DFT results

HISS run on regular Si atom (as a self-trapping site) near the interface of SiO2 on the polar faces of 4H-SiC (model 3), 2.6 Å into amorphous SiO2 from interface 1 (Si face, (0001), of 4H-SiC), site bonded to 4 O (remark: one site in one model; shallow levels aren't counted) finished: stable charge across the gap of 4H-SiC = 0.00 e